Computed values

Compound & Case & Functional & Remark & Overall reaction energy per atom removed [eV] \\
\hline
CaF2(111) & reaction Ca* + 2 F* + 2 H(Me2amd)(g) → Ca vacancy + Ca(Me2amd)2(g) + 2 HF(g) (Me2amd = N,N'-dimethylacetamidinate) at a top Ca atom (originally bonded to 7 F), 1.52 nm² cell & RPBE//r2SCAN+rVV10 & r2SCAN+rVV10 missed its lab check on which materials etch & 5.65 \\
β-phase ZrF4(100) with a single added ZrF4 unit & reaction Zr* + 4 F* + 4 HNMe2(g) → Zr(NMe2)4(g) + 4 HF(g) at the added Zr atom (originally bonded to 6 F), lateral cell area of 1.54 nm² & rev-vdW-DF2//r2SCAN+rVV10 & r2SCAN+rVV10 missed its lab check on which materials etch & 6.04 \\
fluorine-terminated m-HfO2(-111) with a F surface density of 18.3 nm⁻² & reaction Hf* + 4 F* + 3 HBr(g) → Hf vacancy + HfFBr3(g) + 3 HF(g) at a top Hf atom (originally bonded to 6 F; already out on the surface, 6.3 Å from its lattice site), after surface restructuring, in a cell of 1.31 nm² & ωB97M-V//r2SCAN+rVV10 & r2SCAN+rVV10 missed its lab check on which materials etch; the surface has many rebuilt forms, and lower ones may exist; the surface is metastable, as it has a lower form & 3.16 \\
SnF4(001) & reaction Sn* + 4 F* + 4 Si(CH3)3(OCH3)(g) → Sn vacancy + Sn(OCH3)4(g) + 4 SiF(CH3)3(g) at a top Sn atom (originally bonded to 6 F), 1.65 nm² cell & r2SCAN+rVV10 & this method missed its lab check on which materials etch & 3.64 \\